Computed values

Q: What does WC give for Mg3 O4 Zn1 (space group Cmmm) (-2.4% uniaxial strain along [010], other dimensions held)?
A: The theoretical band gap is 3.25 eV.

Task: estimate the vdW-DF result for barium nickel fluoride (space group Cmc21) (+1.5% uniaxial strain along [100]).
Answer: theoretical band gap 1.07 eV

Q: What does DFT (PBEsol) give for In2 Ni3 S2 (space group R-3m) (+3% uniaxial strain along [0001])?
A: The theoretical band gap is 0.00 eV.

Task: estimate the HSE06@PBE result for Al2 Ga1 In1 O6 (space group P-3m1).
Answer: theoretical band gap 4.35 eV

Q: What does PBE+D3(BJ) give for Re1 S4 Se4 W3 (space group P3m1) (at 4 GPa)?
A: The theoretical band gap is 0.00 eV.

Q: What does DFT (PBE) give for a 2D form of Ga1 In3 S1 Se3 (+1.2% biaxial strain in its plane)?
A: The theoretical band gap is 1.31 eV.

Q: What does GW (G₀W₀@PBE) give for Mo1 Se2 Te2 W1 (space group P3m1) (+2.25% shear strain between [11-20] and [0001])?
A: The theoretical band gap is 0.93 eV.

Task: estimate the DFT (r2SCAN) result for In1 S1 Sb1 Te2 (space group Pm).
Answer: theoretical band gap 0.28 eV